DFT results

r2SCAN+rVV10 run on pristine rhodium (111) substrate, Se atom (bonded to 3 Rh of the surface) of reacted H2Se (split into Se (on Rh) and 2 × H (on Rh)), surface concentration Γ = 1.01 nm⁻² (remark: other products may be lower) finished: minimum Se–Rh bond distance to the substrate = 2.36 Å, longest adsorbate–surface Se–Rh bond = 2.39 Å, height above the topmost non-hydrogen atom of the adsorbate-free surface = 1.9 Å